{"formula": "Li2PdZnGa2", "sg": "P-3m1", "case": "pair: Ga Zn", "xc": "a learned potential", "MLIP-predicted minimum pair-swap energy ΔE_swap [eV]": 0.13, "relative energy of the lowest alternative ordering in a small cell (MLIP) [meV per atom]": 7}
{"formula": "Li2PtGe", "sg": "F-43m", "case": "pair: Ge Pt", "xc": "a learned potential", "MLIP-predicted minimum pair-swap energy ΔE_swap [eV]": 1.36, "relative energy of the lowest alternative ordering in a small cell (MLIP) [meV per atom]": 36}
{"formula": "Ba3CdIn2", "sg": "P-3m1", "case": "pair: Cd In", "xc": "a learned potential", "MLIP-predicted minimum pair-swap energy ΔE_swap [eV]": -0.03, "relative energy of the lowest alternative ordering in a small cell (MLIP) [meV per atom]": -12}